| Compound | Symmetry | Case | Theory | Remark | Result |
|---|---|---|---|---|---|
| PtPd2NiSi2 | P-4m2 | -1.5% biaxial strain in the (100) plane | PBE | - | DOS within ~0.2 eV of E_F 0.459 states/eV per atom |
| trigonal TiSSe | P-3m1, #164 | - | rVV10 | - | DOS within ~0.2 eV of E_F 0.258 states/eV per atom |
| trigonal FeCo4Ni | P3m1, #156 | ε_biax = +1% in the (0001) plane | r²SCAN | - | DOS within ~0.2 eV of E_F 0.662 states/eV per atom; spin polarisation near the Fermi level -61.62 %; largest atomic spin magnetic moment 2.728 Bohr magnetons |
| TiMoCN | R3m | - | PBEsol | - | DOS within ~0.2 eV of E_F 0.389 states/eV per atom; Fermi-surface average of v_F 5.315 10⁵ m/s |
| monoclinic HfPtSe2Te2 | P2/m, #10 | - | r2SCAN+rVV10 | - | DOS within ~0.2 eV of E_F 0.219 states/eV per atom |
| trigonal Pr2CN2O2 | P-3m1, #164 | +1.5% uniaxial deformation along [11-20] | PBEsol | - | DOS within ~0.2 eV of E_F 1.695 states/eV per atom; spin polarisation near the Fermi level 100 %; largest atomic spin magnetic moment 1.875 Bohr magnetons; strain energy E_s 0.668 meV per atom; σ (uniaxial, tension positive) 1.777 GPa |
| trigonal Si2CGe | P3m1, #156 | - | PW91 | - | DOS within ~0.2 eV of E_F 0.207 states/eV per atom |
| B1 InN | - | +1.6% [001] uniaxial strain, lateral dimensions fixed | PBEsol | doubtful | DOS within ~0.2 eV of E_F 0.031 states/eV per atom |
| orthorhombic Ag6GaSb | Pmm2, #25 | -1.5% uniaxial deformation along [100] | PBEsol | - | DOS within ~0.2 eV of E_F 0.287 states/eV per atom; strain energy E_s 0.949 meV per atom; σ (uniaxial, tension positive) -1.159 GPa |
| orthorhombic PtIrGeSi | Pmn21, #31 | +2% [010] uniaxial strain, lateral dimensions fixed | PBEsol | - | DOS within ~0.2 eV of E_F 0.171 states/eV per atom; strain energy E_s 6.601 meV per atom; σ (uniaxial, tension positive) 6.949 GPa |
| monoclinic PtMoTe4 | P2/m, #10 | - | LDA | - | DOS within ~0.2 eV of E_F 0.679 states/eV per atom |
| Ba3Hf3Al2 | P-4m2 | at 1.5 GPa | WC | - | DOS within ~0.2 eV of E_F 1.212 states/eV per atom |